Calculated properties

| compound | symmetry | method | remark | result | measured |
|---|---|---|---|---|---|
| rhombohedral ferroferric oxide | R-3m, rhombohedral | DFT (r2SCAN) | - | maximum local moment m<sub>max</sub> 3.61 μ_B; magnetization 0.64 T; absolute value of the spin polarization at E<sub>F</sub> 100 %; lowest energy among non-FM spin configurations, referenced to FM -246.9 meV per magnetic atom | Fe3O4 (Fd-3m): ordered moment 4 μB (powder, for Fe, 298 K, A (tetrahedral) site, room temperature uncertain); Fe3O4 (spinel, Fd-3m): saturation magnetisation 0.6 T (298 K) |
| hexagonal CoIn | P6/mmm, hexagonal | DFT (r2SCAN) | - | maximum local moment m<sub>max</sub> 1.72 μ_B; magnetization 0.52 T; absolute value of the spin polarization at E<sub>F</sub> 54 %; lowest energy among non-FM spin configurations, referenced to FM 8 meV per magnetic atom | - |
| triclinic FeSnSe<sub>3</sub> | P-1, triclinic | r2SCAN+rVV10 | - | maximum local moment m<sub>max</sub> 3.25 μ_B; magnetization 0.00 T; absolute value of the spin polarization at E<sub>F</sub> 1 % | - |
| CuNiHfO4 | Pc | r2SCAN+U | - | maximum local moment m<sub>max</sub> 1.66 μ_B; magnetization 0.03 T; lowest energy among non-FM spin configurations, referenced to FM -87 meV per magnetic atom | - |
| hexagonal MnV<sub>4</sub>O<sub>5</sub> | P6<sub>3</sub>/mmc, hexagonal | r2SCAN+U | - | maximum local moment m<sub>max</sub> 4.15 μ_B; magnetization 0.00 T; lowest energy among non-FM spin configurations, referenced to FM -418 meV per magnetic atom | - |
| hexagonal Zr<sub>3</sub>Ti<sub>3</sub>Cr<sub>6</sub>Ge<sub>5</sub>Si | P-62m, hexagonal | DFT (r2SCAN) | - | maximum local moment m<sub>max</sub> 2.34 μ_B; magnetization 0.45 T; absolute value of the spin polarization at E<sub>F</sub> 13 %; lowest energy among non-FM spin configurations, referenced to FM 109 meV per magnetic atom | - |
| monoclinic Cu<sub>2</sub>RuO<sub>4</sub> | P2/m, monoclinic | DFT (r2SCAN) | - | maximum local moment m<sub>max</sub> 0.87 μ_B; magnetization 0.00 T; absolute value of the spin polarization at E<sub>F</sub> 12 % | - |
| hexagonal MnPdAl | P6<sub>3</sub>/mmc, hexagonal | DFT (r2SCAN) | - | maximum local moment m<sub>max</sub> 3.95 μ_B; magnetization 1.05 T; absolute value of the spin polarization at E<sub>F</sub> 1 %; lowest energy among non-FM spin configurations, referenced to FM 42 meV per magnetic atom | - |
| TbFeSi | I41md | DFT (r2SCAN) | 4f moments left out | maximum local moment m<sub>max</sub> 2.51 μ_B; magnetization 0.00 T; absolute value of the spin polarization at E<sub>F</sub> 0.00 %; lowest energy among non-FM spin configurations, referenced to FM -81 meV per magnetic atom | TbFeSi (PbFCl type, P4/nmm): saturation moment per atom 1.37 μB |
| Fe3WO6 | Ia-3 | r2SCAN+U | - | maximum local moment m<sub>max</sub> 3.92 μ_B; magnetization 0.00 T | - |
| cubic LiCoNi<sub>2</sub> | Fm-3m, cubic | DFT (r2SCAN) | - | maximum local moment m<sub>max</sub> 2.10 μ_B; magnetization 0.84 T; absolute value of the spin polarization at E<sub>F</sub> 82 %; lowest energy among non-FM spin configurations, referenced to FM 28.9 meV per magnetic atom | - |
| monoclinic Ru<sub>3</sub>O<sub>8</sub> | P2<sub>1</sub>/c, monoclinic | DFT (r2SCAN) | the magnetic order is undecided | maximum local moment m<sub>max</sub> 0.91 μ_B; magnetization 0.08 T; absolute value of the spin polarization at E<sub>F</sub> 6 %; lowest energy among non-FM spin configurations, referenced to FM -83 meV per magnetic atom | - |
| monoclinic Li<sub>2</sub>MgFeO<sub>4</sub> | P2/c, monoclinic | r2SCAN+U | - | maximum local moment m<sub>max</sub> 3.31 μ_B; magnetization 0.00 T; lowest energy among non-FM spin configurations, referenced to FM -39 meV per magnetic atom | - |
| orthorhombic MgCo<sub>2</sub>O<sub>3</sub> | Cmcm, orthorhombic | r2SCAN+U | - | maximum local moment m<sub>max</sub> 2.58 μ_B; magnetization 0.00 T; lowest energy among non-FM spin configurations, referenced to FM -66 meV per magnetic atom | - |
| monoclinic MgMn<sub>2</sub>Pd<sub>3</sub> | C2/m, monoclinic | DFT (r2SCAN) | - | maximum local moment m<sub>max</sub> 4.14 μ_B; magnetization 0.00 T; absolute value of the spin polarization at E<sub>F</sub> 0.00 %; lowest energy among non-FM spin configurations, referenced to FM -92 meV per magnetic atom | - |
| orthorhombic Li<sub>10</sub>Rh<sub>2</sub>H<sub>7</sub> | Pmm2, orthorhombic | DFT (r2SCAN) | the magnetic order is undecided | maximum local moment m<sub>max</sub> 0.33 μ_B; magnetization 0.00 T; absolute value of the spin polarization at E<sub>F</sub> 0.00 %; lowest energy among non-FM spin configurations, referenced to FM -1.5 meV per magnetic atom | - |
| orthorhombic MnTh<sub>2</sub>N<sub>3</sub> | Immm, orthorhombic | DFT (r2SCAN) | - | maximum local moment m<sub>max</sub> 2.39 μ_B; magnetization 0.00 T; absolute value of the spin polarization at E<sub>F</sub> 0.00 %; lowest energy among non-FM spin configurations, referenced to FM -75 meV per magnetic atom | - |
| triclinic MoSeF<sub>7</sub> | P-1, triclinic | r2SCAN+U+rVV10 | - | maximum local moment m<sub>max</sub> 1.75 μ_B; magnetization 0.00 T; lowest energy among non-FM spin configurations, referenced to FM -1 meV per magnetic atom | - |
| GeMoO4 | Cc | DFT (r2SCAN) | - | maximum local moment m<sub>max</sub> 0.27 μ_B; magnetization 0.00 T; absolute value of the spin polarization at E<sub>F</sub> 0.00 % | - |
| CoGaSb2 | Pm, #6 | r2SCAN+rVV10 | - | maximum local moment m<sub>max</sub> 1.32 μ_B; magnetization 0.06 T; absolute value of the spin polarization at E<sub>F</sub> 2 % | - |
| orthorhombic NdFeTe<sub>3</sub> | Cmcm, orthorhombic | r2SCAN+rVV10 | 4f moments left out | maximum local moment m<sub>max</sub> 3.37 μ_B; magnetization 0.00 T; absolute value of the spin polarization at E<sub>F</sub> 0.00 %; lowest energy among non-FM spin configurations, referenced to FM -235 meV per magnetic atom | - |
| monoclinic Cu<sub>2</sub>IrO<sub>5</sub> | C2/c, monoclinic | DFT (r2SCAN) | - | maximum local moment m<sub>max</sub> 0.75 μ_B; magnetization 0.00 T; absolute value of the spin polarization at E<sub>F</sub> 0.00 %; lowest energy among non-FM spin configurations, referenced to FM -57 meV per magnetic atom | - |
| tetragonal MnFe<sub>2</sub>Ru | P4/mmm, tetragonal | DFT (r2SCAN) | - | maximum local moment m<sub>max</sub> 3.59 μ_B; magnetization 0.54 T; absolute value of the spin polarization at E<sub>F</sub> 44 %; lowest energy among non-FM spin configurations, referenced to FM -253 meV per magnetic atom | - |
| Cu2Ru2O5 | P21 | DFT (r2SCAN) | - | maximum local moment m<sub>max</sub> 0.99 μ_B; magnetization 0.00 T; absolute value of the spin polarization at E<sub>F</sub> 0.00 % | - |